First-principles data

Q: What does LDA+U give for InV3O6 (R3) (opposite spins on successive (10-10) layers)?
A: The volume per atom is 22 A^3/atom.